{"compound": "Cu self-diffusion along the Σ9 (111)/(-1-15)[1-10] asymmetric tilt grain boundary in fcc Cu", "method": "r2SCAN meta-GGA", "remark": "this method missed its lab check", "migration activation energy of Cu monovacancies along [1-10] [eV]": 0.29, "migration activation energy of Cu monovacancies along [11-2] [eV]": 0.71, "energy barrier for migration of copper self-interstitials parallel to [1-10] [eV]": 0.21}